First-principles data

With HISS, we obtain for interstitial O near the interface of amorphous HfO2 on amorphous InGa3Zn2O8 (0.3 Å into the amorphous InGa3Zn2O8 from interface 1, bonded to 1 O + 2 Zn at charge +1, bonded to 2 Hf + 2 Zn at charge -2, Fermi level at the VBM of amorphous InGa3Zn2O8, against O2 molecules) (remark: one site in one model; not converged with the cell's size; not checked against measurements) a formation energy (charge +1) of -1.48 eV.
Calculations on the insertion reaction NiCl₂ + SiF₂ → Ni(SiClF₂)Cl in the gas phase with PW6B95-D3(BJ)//ωB97X-D3(BJ) (remark: the same calculation in ωB97M-V missed its lab check on transition metals' reaction enthalpies; the bond is only partly broken in the product) yield a reaction enthalpy at 298 K of -119.9 kJ/mol.
Calculations on an interstitial Bi in porous organosilicate glass (SiCOH) (methyl:Si ratio 2:3) (defect charge +2, EF at mid-gap, mean over cells (lowest-energy site in each)) with DD-PBE0 on r2SCAN geometries (remark: not checked against measurements; the glass is a bond-switching model) yield a solution energy (against a free Bi atom) of 1.96 eV.
Calculations on a Zn atom (bonded to 4 O; 2.62 Å from the defect) at interstitial H (charge -1; as a hydroxyl; nearest metals Zn at 2.6 Å, Zn at 2.6 Å, Zn at 2.6 Å, Ga at 2.7 Å and Zn at 2.7 Å) in amorphous oxide with a metal composition of In:Ga:Zn = 1:3:6 with DFT (r2SCAN) (remark: such values missed their lab check; a learned potential made the glass; metals trap two of the electrons, and in HSE06 such forms are almost never as stable as charge +1; includes a lasting rearrangement of the glass) yield a quadrupole coupling C_Q of ⁶⁷Zn of -23.7 MHz and a field-gradient asymmetry η of 0.15.
With r2SCAN+rVV10, we obtain for a Pbcn Hf₀.₅Zr₀.₅O₂ (011) slab in vacuum (8 cation layers) (indexing cell: 4.9 × 5.7 × 5.2 Å, cation order: alternating Hf/Zr planes, H₂O coverage: 3 per 38 Å² cell on each face) (remark: not checked against measurements; sensitive to the arrangement of H) an effective coordination number in cation layer 7 (counted from the face with the higher vacuum level) of 5.7 and an effective coordination number in cation layer 8 (counted from the face with the higher vacuum level) of 5.6.
With HSE06 on r2SCAN geometries, we obtain for an In atom (bonded to 5 O; to 6 O without the defect; 2.49 Å from the defect) at an O vacancy (charge +2; the missing O was bonded to 2 In and 1 Ga; nearest metals In at 2.1 Å, Ga at 2.2 Å, In at 2.5 Å, In at 2.9 Å and In at 3.1 Å) in amorphous In-Ga oxide (In:Ga = 1:2) (remark: such values missed their lab check, which had only other elements; a learned potential made the glass; includes a lasting rearrangement of the glass) a quadrupole coupling C_Q of ¹¹⁵In of 338 MHz.
Calculations on a Ru(Ti) center in tetragonal strontium titanium trioxide (I4/mcm) (spin state with total moment 3 μB for defect charge +1 and 2 μB for defect charge 0) with DFT (r2SCAN) (remark: depends on the cell's size; may include a distortion of the host itself; from an extrapolated curve; such barriers missed their lab check, and real ones can be far lower) yield a classical capture barrier from the configuration-coordinate curves (electron capture at charge +1) of 0.01 eV.
Calculations on a Ga atom (bonded to 4 O at 1.81 to 1.85 Å) in amorphous ternary oxide containing gallium and zinc in a mole ratio of 2 to 1 (pristine, quenched model 5) with HSE06 on r2SCAN geometries (remark: such values missed their lab check; a learned potential made the glass) yield a quadrupole coupling C_Q of ⁷¹Ga of 6.5 MHz.
With rev-vdW-DF2, we obtain for the reaction Al(CH3)* → Al* + CH3* on Al-terminated γ-TiAl(110) precovered with 11.0 C per nm² (periodic surface cell of 1.37 square nanometres) (remark: this method missed its lab check on clean surfaces' barriers; the surface itself rearranges; the layer rearranges into a lower form than its reference; the layer has a lower arrangement that the search missed; the saddle has no imaginary mode on a rigid slab; counts from the reactant's rearranged layer; may include a further rebuilding of the surface) an activation barrier from the adsorbed reactant of 1.09 eV.
Calculations on an O atom (neighbours Ga at 1.88 Å (which has 4 O), Zn at 1.97 Å (4 O), Zn at 2.02 Å (4 O), Zn at 2.42 Å (5 O)) in amorphous Ga-Zn oxide (Ga:Zn = 1:2) (defect-free, quenched sample 7) with DFT (r2SCAN) (remark: not checked against measurements; a learned potential made the glass) yield an initial-state O 1s binding-energy shift (relative to its element's mean in the defect-free film) of -0.19 eV.
With r2SCAN-D4//ωB97X-D3(BJ), we obtain for the gas-phase dissociative ionization e⁻ + Ti(NMe2)3 → Ti(NMe2)2 + NMe2⁺ (rearranged) + 2 e⁻ (remark: not checked against measurements) a thermochemical threshold energy at 0 K of 9.40 eV.
With DFT (r2SCAN), we obtain for boron- and yttrium-codoped wurtzite AlN, with 8.33% and 8.33% of cation sites occupied, respectively (unstressed, one Al₄₀B₄Y₄N₄₈ SQS, uniform polarity inversion across the flat-layer hexagonal state) (remark: not checked against measurements) a switching barrier of 280.5 meV per formula unit and an energy of the reversed state relative to the start, with the dopants left in place of -8.4 meV per formula unit.
With hybrid DFT (HSE06), we obtain for the arsenic dangling bond with two Ga and one In back-bond neighbors near the interface between Al₂O₃ and In₀.₅Ga₀.₅As(110) (1.1 Å into the In0.5Ga0.5As from interface 2, the lower (110) face of In0.5Ga0.5As against Al2O3, total charge -1, reaction: As-H + H in a bond of the channel → bare As + H2) (remark: one path at one site in one model; the bonds that change differ from those named; the products have a lower arrangement; not checked against measurements) an energy of the final state relative to the neutral dangling bond alone, H2 in the gas and an electron at the conduction edge of In0.5Ga0.5As of 0.49 eV.
With r2SCAN+rVV10, we obtain for the reaction Si-CH3 + HBr → Si-Br + CH4 of one molecule with one Si-CH3 bond in non-crystalline SiC hydrogenated to 42 at.% H (cell formula Si₄₀C₄₄H₆₀) (at one 1.89 Å bond picked as typical, with the attacked Si bonded to 3 C and 1 Si, and the leaving C to 3 H and 1 Si at angles of 107°, 107° and 119° to the bond) (remark: not checked against measurements; the glass is a bond-switching model) an energy of the molecule beside the bond before it reacts (relative to the free gas and the empty glass) of -0.56 eV.
Calculations on the reaction Ta(cyclo[CCHCHCHCH])(CO)4* → Ta(CO)4* + cyclo[CCHCHCHCH]* on N-terminated ε-TaN(10-11) with harmonic transition-state theory on r2SCAN+rVV10//rev-vdW-DF2 (remark: the same calculation in rev-vdW-DF2 missed its lab check on barriers) yield a log10 of the backward rate constant in s⁻¹ (300 °C, per site at unit coverages) of -4.1.
With detailed balance with unit sticking on RPBE//rev-vdW-DF2, we obtain for SiCl₂ on the Mo/Si-terminated (110) surface of tetragonal MoSi₂ (remark: the same calculation in rev-vdW-DF2 missed its lab check on binding energies) a log10 of the desorption rate constant in s⁻¹ (200 °C) of -0.6.
Calculations on gaseous CF2Cl (name: chlorodifluoromethyl radical) with binary-encounter-Bethe (BEB) theory on G0W0 levels//ωB97X-D3(BJ) (remark: not checked against measurements) yield an electron-impact ionization rate coefficient (Maxwellian electrons, kT = 2 eV) of 6.7e-17 m³/s, an electron-impact ionization rate coefficient (Maxwellian electrons, kT = 3 eV) of 6.9e-16 m³/s, an electron-impact ionization rate coefficient (Maxwellian electrons, kT = 5 eV) of 5.7e-15 m³/s and an electron-impact ionization rate coefficient (Maxwellian electrons, kT = 10 eV) of 3.6e-14 m³/s.
Calculations on the reaction HCOOH* → COOH* + H* on Rh(211) precovered with 1.7 (MeCp) per nm² (1.78 nm² cell) with harmonic transition-state theory on RPBE//rev-vdW-DF2 (remark: the layer has a lower arrangement that the search missed; no saddle, as the path falls straight to the products) yield a log10 of the forward rate constant in s⁻¹ (200 °C) of 11.9, a log10 of the forward rate constant in s⁻¹ (300 °C) of 12.0, a log10 of the forward rate constant in s⁻¹ (400 °C) of 12.0 and a log10 of the backward rate constant in s⁻¹ (300 °C, per site at unit coverages) of 3.7.
Calculations on the aqueous cleavage of the Ga-O bond of Ga(OH)2(H2O)-OZn(OH)(H2O)2 (a cluster model of an oxide of In, Ga, Zn or Sn, such as IGZO or ITO) by HF with H3O⁺ (3 extra explicit H2O, [preassociated etchant] = 1 M, via initial coordination of the entering group to the metal) with PBE0-D3(BJ)/SMD//B3LYP-D4 (remark: this method missed its lab check; includes the metal's uptake of water; the metal may hold too few waters; forms with a further bridge, which can be much lower, were left out) yield a Gibbs energy of the first transition state relative to the separated reactants (Ga-F forms, 25 °C) of -39.1 kJ/mol and a Gibbs energy of the second transition state relative to the separated reactants (Ga-O breaks and 2 H transfers, 25 °C) of -38.2 kJ/mol.
Calculations on sulfur on the oxygen site near the a-HfO₂/1L-MoS₂ interface (d = 6.0 Å from interface 1 into a-HfO₂, local coordination 3 × Hf) with TASK (remark: one site in one model; a metastable level in HSE06; the same calculation in HSE06 missed its lab check) yield a transition level above valence band of monolayer MoS2 (+2/+1) of 1.37 eV and a transition level above valence band of monolayer MoS2 (+1/0) of 0.07 eV.
Calculations on S on C's site next to S on C's site in 4H-SiC (P63mc) (4H polytype, charge 0, on the C site with 4 Si at 1.89 Å and the C site with 4 Si at 1.88 to 1.90 Å, atom: Si with 2 C at 1.81 Å, 2 S at 2.12 to 2.54 Å and 2 Si at 2.43 to 2.44 Å, 2.1 Å from the defect) with HSE06 ΔSCF on r2SCAN geometries (remark: such values missed their lab check; the frozen core may make Si's shifts 10 to 20% too large) yield a core-level Si 2p binding-energy shift (relative to the same site in the perfect crystal) of -0.82 eV and a core-level Si 2p binding-energy shift (relative to the mean over Si's sites in the perfect crystal) of -0.80 eV.
With harmonic transition-state theory on r2SCAN+rVV10//rev-vdW-DF2, we obtain for the reaction (EtCp)* → cyclo[C(CHCH3)CHCHCHCH]* + H* on Ni/Si-terminated NiSi(010) (axes b < a < c) (remark: the same calculation in rev-vdW-DF2 missed its lab check on barriers) a log10 of the forward rate constant in s⁻¹ (200 °C) of 7.2, a log10 of the forward rate constant in s⁻¹ (300 °C) of 8.3, a log10 of the forward rate constant in s⁻¹ (400 °C) of 9.1 and a log10 of the backward rate constant in s⁻¹ (300 °C, per site at unit coverages) of 1.6.
Calculations on H/Ru(101̄0) with 13.1 H atoms nm⁻² adsorbed on the originally clean surface (in-plane supercell area: 0.92 nm2) with RPBE//r2SCAN+rVV10 (remark: r2SCAN+rVV10 missed its lab check on level shifts; r2SCAN+rVV10's magnetism here may be an artefact) yield a work function of 5.21 eV and a change in work function from the unmodified surface of 0.65 eV.
Calculations on the transition state of the gas-phase abstraction YCl3 + SiCl3 → YCl2 + SiCl4 (doublet path) with ωB97X-D3(BJ) yield a net spin population on the first reactant's atoms of 0.18.